DFT results

With PBEsol + Kubo-Greenwood, we obtain for a random distribution of interstitial oxygen in dicobalt silicide (Co₂Si) in Pnma (c = 12.0/100 per lattice site, FM starting guess, static ions, averaged over current directions) (remark: not checked against measurements; may be somewhat high, as the method gives the perfect crystal a resistivity too; the host has few or slow carriers, so it may be off severalfold; any ferromagnetism of this host is weak, and may not be real) a spin-resolved residual resistivity for spin aligned with the starting magnetization of 350 μΩ-cm and a ρ0↓ (↓ = spin antiparallel to the starting moments) of 460 μΩ-cm.
Calculations on titanium atoms randomly occupying silicon lattice sites in titanium monosilicide (TiSi) in Pnma (orientational average without atomic motion, starting from ferromagnetic order, defects on 24% of silicon positions or 12.0 out of 100 sites in the crystal) with LDA + Kubo-Greenwood on PBEsol geometries (remark: may be somewhat high, as the method gives the perfect crystal a resistivity too; the host has few or slow carriers, so it may be off severalfold; the lattice partly rebuilt itself on relaxing; a cell changed shape, which a film might not allow; relaxed without spin) yield a spin-resolved residual resistivity for spin aligned with the starting magnetization of 360 μΩ-cm and a ρ0↓ (↓ = spin antiparallel to the starting moments) of 360 μΩ-cm.